crystal & space group & system & functional & result & measured \\
\hline
La2Sn2O7 pyrochlore & - & - & r2SCAN+rVV10 & ρ_calc 6.80 g/cm³; decomposition energy ΔE_d (compound minus competing phases) -120 meV/atom; cohesive energy 6.10 eV/atom & - \\
inverse perovskite Rb3AuO & - & - & r2SCAN+rVV10 & ρ_calc 4.81 g/cm³; cohesive energy 2.57 eV/atom & - \\
Mn2CoGa & Imm2 & - & DFT-r2SCAN & ρ_calc 7.56 g/cm³; decomposition energy ΔE_d (compound minus competing phases) 40 meV/atom; cohesive energy 3.74 eV/atom; electronic DOS g(E_F) 0.29 per eV per atom & - \\
LiGeO2F & Pnma & - & r2SCAN+rVV10 & ρ_calc 4.93 g/cm³; decomposition energy ΔE_d (compound minus competing phases) 57 meV/atom; cohesive energy 4.82 eV/atom & - \\
Cu2NiSi & F-43m, cubic & - & DFT-r2SCAN & ρ_calc 7.96 g/cm³; decomposition energy ΔE_d (compound minus competing phases) 76 meV/atom; cohesive energy 4.45 eV/atom; electronic DOS g(E_F) 0.34 per eV per atom & - \\
anti-Ruddlesden-Popper Ca4Sb2O & I4/mmm & - & r2SCAN+rVV10 & ρ_calc 3.95 g/cm³; decomposition energy ΔE_d (compound minus competing phases) -74 meV/atom; cohesive energy 4.35 eV/atom & - \\
ScV2O4 & Cmmm & - & DFT-r2SCAN & ρ_calc 4.67 g/cm³; cohesive energy 6.32 eV/atom; electronic DOS g(E_F) 0.477 per eV per atom & - \\
YTa4C5 & I4/m, tetragonal & - & DFT-r2SCAN & ρ_calc 12.27 g/cm³; decomposition energy ΔE_d (compound minus competing phases) 55 meV/atom; cohesive energy 8.02 eV/atom; electronic DOS g(E_F) 0.26 per eV per atom & - \\
MgZnWO5 & C2/m, monoclinic & - & DFT-r2SCAN & ρ_calc 5.21 g/cm³; decomposition energy ΔE_d (compound minus competing phases) 109 meV/atom; cohesive energy 5.46 eV/atom & - \\
CrSi2 & Cccm & no spin & DFT-r2SCAN & ρ_calc 5.17 g/cm³; cohesive energy 4.52 eV/atom & CrSi2 (hexagonal, P6222): density = 5 g/cm³ (theoretical density) \\
β-CdP2 & - & - & DFT-r2SCAN & ρ_calc 4.13 g/cm³; decomposition energy ΔE_d (compound minus competing phases) -46 meV/atom; cohesive energy 2.82 eV/atom & CdP2 (α, Pna21): density = 4.19 g/cm³ (single crystal, directly measured density) \\
Zn2Al2Se5 & P21, monoclinic & - & DFT-r2SCAN & ρ_calc 4.44 g/cm³; decomposition energy ΔE_d (compound minus competing phases) 27 meV/atom; cohesive energy 3.46 eV/atom & - \\
Ra2Pt & P-3m1, trigonal & - & r2SCAN+rVV10 & ρ_calc 7.53 g/cm³; decomposition energy ΔE_d (compound minus competing phases) -41 meV/atom; cohesive energy 3.75 eV/atom; electronic DOS g(E_F) 0.41 per eV per atom & - \\
MgIn2SnN4 & Pc, monoclinic & - & r2SCAN+rVV10 & ρ_calc 6.09 g/cm³; decomposition energy ΔE_d (compound minus competing phases) 1 meV/atom; cohesive energy 4.06 eV/atom & - \\
Ti12Mo4N15 & P-3m1, trigonal & - & DFT-r2SCAN & ρ_calc 6.38 g/cm³; decomposition energy ΔE_d (compound minus competing phases) 64 meV/atom; cohesive energy 6.40 eV/atom; electronic DOS g(E_F) 0.46 per eV per atom & - \\
GaTiV2N2 & P3m1 & - & DFT-r2SCAN & ρ_calc 6.23 g/cm³; decomposition energy ΔE_d (compound minus competing phases) 171 meV/atom; cohesive energy 5.49 eV/atom; electronic DOS g(E_F) 0.45 per eV per atom & - \\
Nd5NiBi2 & Pbam, orthorhombic & - & DFT-r2SCAN & ρ_calc 8.15 g/cm³; decomposition energy ΔE_d (compound minus competing phases) -9 meV/atom; electronic DOS g(E_F) 0.64 per eV per atom & - \\
CdI2-type GeI2 & - & - & r2SCAN+rVV10 & ρ_calc 5.09 g/cm³; decomposition energy ΔE_d (compound minus competing phases) -42 meV/atom; cohesive energy 2.63 eV/atom & cohesive energy = 2.31 eV per atom (heats of formation) \\
Ba2HoGaSe5 & Pnma & - & DFT-HSE06 & ρ_calc 5.69 g/cm³; decomposition energy ΔE_d (compound minus competing phases) 55 meV/atom & - \\
CaZn2Ge2 & I4/mmm, tetragonal & - & DFT-PBEsol & ρ_calc 5.57 g/cm³; decomposition energy ΔE_d (compound minus competing phases) 15 meV/atom; electronic DOS g(E_F) 0.31 per eV per atom & - \\
TiNbMoAl3Si3 & Fdd2, orthorhombic & - & DFT-r2SCAN & ρ_calc 4.97 g/cm³; decomposition energy ΔE_d (compound minus competing phases) 133 meV/atom; cohesive energy 5.03 eV/atom; electronic DOS g(E_F) 0.34 per eV per atom & - \\
Mn(AsF6)2 & P21 & - & r2SCAN+U+rVV10 & ρ_calc 3.88 g/cm³; decomposition energy ΔE_d (compound minus competing phases) -53 meV/atom & - \\
double perovskite Ca2MgIrO6 & - & - & DFT-r2SCAN & ρ_calc 5.70 g/cm³; decomposition energy ΔE_d (compound minus competing phases) -42 meV/atom; cohesive energy 5.31 eV/atom & - \\
3R-CuAlO2 & - & - & r2SCAN+U & ρ_calc 5.12 g/cm³; decomposition energy ΔE_d (compound minus competing phases) -43 meV/atom & density = 5.104 g/cm³ (rhombohedral, X-ray) \\